{"formula": "amorphous WO3 with 4.1 OH per nm² (a model of tungsten's native oxide)", "case": "reaction MoCl5 → MoCl4* + Cl* at a full inhibitor layer of acetic acid (bound by AcOH + OH* → C2H3O2* + H2O; 3.4 per nm²), less one molecule per cell,, 1.46 nm² cell, gas at 10 Pa", "xc": "transition-state theory on r2SCAN+rVV10", "remark": "not checked against measurements; a higher saddle may lie on the way; an unconfirmed saddle; one patch of a glass that a learned potential made; the product can fall back, so it assumes a further step that takes 1 s; with estimated vibrations", "log10 of the net rate per site in s⁻¹, ignoring competing reactions (250 °C)": -1.7, "log10 of the net rate per site in s⁻¹, ignoring competing reactions (400 °C)": -4.4, "log10 of the net rate per site in s⁻¹, ignoring competing reactions (550 °C)": -6.0}
{"formula": "bare TiN(100)", "case": "reaction Ru(EtCp)2 → C14H17Ru* + H* (by C-H scission, on the surface's metal atoms; Ru(EtCp)2 = bis(ethylcyclopentadienyl)ruthenium) at a full inhibitor layer of diethyl sulfide (bound by Et2S → C2H5S* + C2H5*; 2.2 per nm²), less one molecule per cell,, 1.78 nm² cell, gas at 10 Pa", "xc": "transition-state theory on r2SCAN+rVV10", "remark": "not checked against measurements; assumes that the H is carried off; no saddle was found; other bonds change too; the inhibitors move aside, over an unknown barrier; the products lie above the transition state; with estimated vibrations", "log10 of the net rate per site in s⁻¹, ignoring competing reactions (150 °C)": 0.0, "log10 of the net rate per site in s⁻¹, ignoring competing reactions (250 °C)": -0.2, "log10 of the net rate per site in s⁻¹, ignoring competing reactions (350 °C)": -0.2}